With PBEsol, we obtain for monoclinic ordered NbAs$_{0.25}$P$_{0.75}$ (space group Cm) a bulk elastic modulus of 196 GPa.

Calculations on cubic Hf$_{3}$NbC$_{4}$ (space group Pm-3m) with MS-PBEl yield a calculated E$_{gap}$ of 0.00 eV.